DFT results

Calculations on TiIr in Pmma with HSE06 (remark: without LO-TO splitting) yield a highest optical phonon frequency at Γ of 274 1/cm.

Calculations on CdPd7 in Fm-3m (+1.2% uniaxial strain parallel to [110]) with MACE-MPA-0 (machine-learned potential) yield a mean atomic volume of 16 A^3/atom.

With HSE06, we obtain for HgCdZn2S3Se in Amm2 ((100) in-plane biaxial strain of +1.5%) a unit cell dimension a of 3.969 Å, a b lattice parameter of 8.204 Å, a cell length c of 11.74 Å, a mass density of 5.376 g/cm^3, a ⟨d_NN⟩ of 2.444 Å and a minimum first-shell distance around Hg of 2.585 Å.

With r2SCAN, we obtain for Pd2SrBaP2 in P-3m1 a mass density of 5.961 g/cm^3, a ⟨d_NN⟩ of 2.718 Å, a unit cell dimension a of 4.173 Å, a cell length c of 9.232 Å and a mean Sr-site bond distance (CN = 12) of 3.270 Å.

With PBEsol, we obtain for InAl4N2P3 in R3m (+1% biaxial strain in the (10-10) plane) a mean atomic volume of 17 A^3/atom.

With PBEsol, we obtain for InZnAg2 in Fmmm a mean density of states in a window of roughly ±0.4 eV centred on E_F of 0.282 states/eV per atom.

With r2SCAN, we obtain for AgPd2W in P4/mmm a unit cell dimension a of 2.797 Å, a cell length c of 7.945 Å, a mass density of 13.48 g/cm^3, a ⟨d_NN⟩ of 2.745 Å, a minimum first-shell distance around Ag of 2.797 Å and a d_max from Ag to its first coordination shell of 2.881 Å.

With r2SCAN, we obtain for Zn3STe2 in P-3m1 a mass density of 6.378 g/cm^3, a ⟨d_NN⟩ of 2.719 Å, a unit cell dimension a of 3.874 Å, a cell length c of 9.683 Å and a mean Zn-site bond distance (CN = 6) of 2.762 Å.

With r2SCAN, we obtain for Sn2ZrGeO8 in I-4 a static dielectric constant of 28.

Calculations on FeSi2 in Fm-3m (+1% biaxial strain in the (111) plane) with HSEsol yield a minimum optical phonon frequency ω_min at the Γ point (imaginary modes negative) of 290.9 1/cm.

Calculations on Mo8Al3B in P422 with HSE06 yield a compression modulus of 229 GPa.

With LDA, we obtain for Zr6Si2P in P-62m a mean density of states in a window of roughly ±0.2 eV centred on E_F of 0.337 states/eV per atom.

Calculations on La2SbS in C2/m with r2SCAN+D3(BJ) yield a mean atomic volume of 30 A^3/atom.

Calculations on TiFeCoSi in F-43m with WC yield a calculated bandgap energy of 0.0 eV.

Calculations on Ag3AuLa2 in Pmm2 (under 2 GPa) with r2SCAN (remark: without LO-TO splitting) yield a highest optical phonon frequency at Γ of 165 1/cm.

Calculations on ZnCd4SeTe4 in I-4m2 ((001) in-plane biaxial strain of -1.5%) with HSE06 yield a minimum optical phonon frequency ω_min at the Γ point (imaginary modes negative) of 30.72 1/cm.